DFT results

Task: estimate the PBEsol result for AgBaSbO4 (P-42c).
Answer: spectral reflectance at 589 nm 12.78 %, index of refraction n for 589 nm light 2.083, k (589 nm) 0.220, index of refraction n for 193 nm light 2.022, k (193 nm) 0.711 and strong-absorption onset (α = 10 μm⁻¹) 2.593 eV

Task: estimate the LDA result for simple cubic BiBaO3 (2 GPa).
Answer: spectral reflectance at 589 nm 7.388 %, index of refraction n for 589 nm light 1.716, k (589 nm) 0.188, index of refraction n for 193 nm light 2.321 and k (193 nm) 1.382

Task: estimate the PBEsol result for YCaSe2 (R-3m).
Answer: spectral reflectance at 589 nm 7.208 %, index of refraction n for 589 nm light 1.525, k (589 nm) 0.445, index of refraction n for 193 nm light 2.138 and k (193 nm) 2.026

Task: estimate the PBEsol result for Co8WTiTa2 (P-4m2) (8 GPa) (remark: doubtful: two programs disagree under PBEsol).
Answer: spectral reflectance at 589 nm 64.06 %, k (589 nm) 4.030 and k (193 nm) 2.509

Task: estimate the OFR2 result for TaFePb2O6 (P4/mmm) (remark: not the ground state).
Answer: spectral reflectance at 589 nm 25.15 %, index of refraction n for 589 nm light 2.995, k (589 nm) 0.215, index of refraction n for 193 nm light 2.000 and k (193 nm) 1.863

Q: What does BEEF-vdW give for wurtzite-stannite ZnCu2GeSe4?
A: The spectral reflectance at 589 nm is 29.49 %, the index of refraction n for 589 nm light is 3.110, the k (589 nm) is 0.866, the index of refraction n for 193 nm light is 1.966 and the k (193 nm) is 2.122.

Q: What does PBEsol give for Cd2SeTe (Pmmn)?
A: The spectral reflectance at 589 nm is 39.42 %, the index of refraction n for 589 nm light is 4.255, the k (589 nm) is 0.694, the index of refraction n for 193 nm light is 1.136 and the k (193 nm) is 1.571.

Task: estimate the BEEF-vdW result for Cu3CdO4 (Pm-3n).
Answer: spectral reflectance at 589 nm 24.18 %, index of refraction n for 589 nm light 1.698, k (589 nm) 1.296, index of refraction n for 193 nm light 1.344 and k (193 nm) 1.271